First-principles data

When a Rh-on-Si substitution (RhSi) in NiSi [Pnma] is calculated with r2SCAN, the point-defect relaxation volume from a 192-site supercell calculation is 1.9 Å³, the distance from the point-defect atom to the closest nickel atom is 2.45 Å, the Δr(Rh), displacement of the defect atom from the site centre is 0.36 Å and the Bader charge of the Rh defect atom is -0.47 e.
We ran transition-state theory on HSE06-D3(BJ)//r2SCAN+rVV10 on the reaction O-H* + Ru(tmm)(CO)3 → O-Ru(CO)3(tmm·H)* (Ru(tmm)(CO)3 = tricarbonyl(trimethylenemethane)ruthenium) at a full inhibitor layer of butylphosphonic acid (bound by BuPO3H2 + OH* → PC4H10O3* + H2O; 3.3 per nm²) on amorphous HfO2 with 6.7 OH per nm² (1.19 nm² cell, gas at 10 Pa) (remark: not checked against measurements; a higher saddle may lie on the way; from a constrained structure, not a true saddle; one patch of a glass that a learned potential made; the product can fall back, so it assumes a further step that takes 1 s; with estimated vibrations) and found that its log10 of the net rate per site in s⁻¹ at 150 °C, ignoring competing reactions is -29.0, its log10 of the net rate per site in s⁻¹ at 250 °C, ignoring competing reactions is -23.8 and its log10 of the net rate per site in s⁻¹ at 350 °C, ignoring competing reactions is -21.1.
When P at the symmetric Σ7 [-111] tilt grain boundary on the (321) plane in bcc Mo (1 solute atom per 0.93 nm²) is calculated with PBEsol (remark: the same calculation in r2SCAN missed its lab check), the E_seg,min (from a bulk Mo substitutional site, negative if bound) is -1.55 eV.
We ran HSE06-D3(BJ)//r2SCAN+rVV10 on the etch step (*Si)GeF3 + HF(g) + H2O(g) → *SiH + GeF4(g) + H2O(g) (HF breaking the last Ge-Si back bond, with H2O as the proton's relay) on Si(111), with one H on each top Si atom (1.15 nm² cell) (remark: not checked against measurements) and found that its total co-adsorption energy of the two molecules in the initial state, negative for binding is -0.87 eV, its net reaction energy including product desorption, relative to the separated reactants is 0.54 eV, its reaction energy with products still adsorbed, relative to the separated reactants is -0.15 eV and its energy required to desorb both product molecules into the gas phase is 0.69 eV.